Relaxed structures from a DFT study of the gas-phase protolysis Ti(CH3)Cl3 + (CH3)2NNH2 → Ti(CH3N(CH3)NH)Cl3 + CH4

They can include metastable forms and fragments. Learned potentials proposed many of the starting structures.

The reactants' complex (3 C, 3 Cl, 11 H, 2 N and 1 Ti atoms, singlet), relaxed in ωB97X-D3(BJ):
20
pbc="F F F"
Ti 1.687 -0.391 0.264
C 0.778 -2.189 -0.027
H 1.483 -2.854 -0.545
H -0.139 -2.058 -0.618
H 0.562 -2.596 0.976
Cl 2.21 0.652 -1.644
Cl 1.433 0.491 2.298
Cl 3.661 -1.303 0.641
C -0.431 1.987 -0.036
H 0.285 2.371 -0.774
H -0.108 2.283 0.97
H -1.432 2.409 -0.239
N -0.482 0.512 -0.126
C -1.477 0.001 0.834
H -2.473 0.413 0.595
H -1.521 -1.092 0.766
H -1.192 0.301 1.849
N -0.921 0.095 -1.426
H -0.179 0.324 -2.08
H -1.743 0.643 -1.679
